1. monoclinic InGa2TeSSe (Cm, No. 8): rVV10 electron effective mass 0.18 m_e
2. orthorhombic ScGe2TaO6 (Amm2, No. 38): r²SCAN electron effective mass 0.57 m_e
3. monoclinic LaBiO2S (P2_1/m, No. 11): r2SCAN+D4 electron effective mass 0.87 m_e
4. monoclinic LuYO3 (P2/m, No. 10): GGA-PBEsol electron effective mass 0.48 m_e
5. rhombohedral ordered Cd0.25Mg0.75Se0.75Te0.25 (R3m, No. 160): mTASK electron effective mass 0.27 m_e
6. ZnCN2 (R-3m): GGA-PBEsol electron effective mass 0.69 m_e
7. monoclinic ordered AlP0.625Sb0.375 (Pm, No. 6): GGA-PBEsol electron effective mass 0.30 m_e
8. monoclinic TlSrFCl2 (P2_1/m, No. 11): rVV10 electron effective mass 0.68 m_e